DFT results

GeSiCSn (P3m1), (11-20) surface, 3.7 Å film / PBE+D3(BJ) / electron affinity χ 4.0 eV
Mg₂HgZnSe₄ (010) surface (Cm, #8), 10.5 Å film / DFT (PBEsol) / electron affinity χ 4.2 eV
HfSeS, sheet / DFT (PBE) / electron affinity χ 5.1 eV
AlBN₂ (11-20) surface (R3m, #160), 5.7 Å film / rSCAN / electron affinity χ 2.4 eV
TaVO₅ (010) surface (P2₁/m, #11), 5.6 Å film / DFT (PBE) / electron affinity χ 4.9 eV
CaMg₂Bi₂ (0001) surface (P-3m1, #164), 7.6 Å film / HSE06@PBE / electron affinity χ 2.9 eV
Al2NP (P3m1), (11-20) surface, 8.7 Å film / DFT (PBE) / electron affinity χ 4.0 eV
TiSiC₂ (11-20) surface (P3m1, #156), 6.5 Å film / DFT (PBEsol) / electron affinity χ 3.5 eV
TiSiO4 (Cmmm), (010) surface, 15.7 Å film / PBEsol+U / electron affinity χ 6.1 eV
MgZn₂O₃ (100) surface (C2/m, #12), 8.9 Å film / DFT (LDA) / electron affinity χ 4.5 eV
CdHgSeTe (11-20) surface (R3m, #160), 8.9 Å film / DFT (PBE) / electron affinity χ 4.4 eV
Cd4HgSSe4 (R3m), (11-20) surface, 6.4 Å film / DFT (PBE) / electron affinity χ 4.0 eV
CsRbPtCl₆ (110) surface (F-43m, #216), 11.0 Å film / DFT (PBEsol) / electron affinity χ 5.0 eV
Na₃VO₄ (100) surface (I-42m, #121), 12.5 Å film / DFT (PBE) / electron affinity χ 3.0 eV
SnGe₂Se₂Te (11-20) surface (P3m1, #156), 6.2 Å film / DFT (PBE) / electron affinity χ 4.2 eV
Sc₄AlInN₆ (010) surface (Cmmm, #65), 6.7 Å film / RPBE / electron affinity χ 2.5 eV
In₂SeS (100) surface (Pmn2₁, #31), 4.1 Å film / DFT (PBE) / electron affinity χ 4.4 eV
HfSiO₄ (110) surface (F-43m, #216), 11.7 Å film / DFT (LDA) / electron affinity χ 5.0 eV
SnGeSb4Te8, sheet / DFT (r2SCAN) / electron affinity χ 4.1 eV
HfZrSe₄, 2D sheet / hybrid DFT (HSE06) / electron affinity χ 4.9 eV
KMgSb (100) surface (P4/nmm, #129), 19.4 Å film / r2SCAN+rVV10 / electron affinity χ 2.4 eV
SnGeN₂ (010) surface (Ima2, #46), 3.9 Å film / hybrid DFT (HSE06) / electron affinity χ 3.7 eV
half-Heusler LiMgAs (110) surface, 6.6 Å film / DFT (PBE) / electron affinity χ 3.3 eV
MgHgBr₄, 2D sheet / PBEsol+D3(BJ) / electron affinity χ 4.4 eV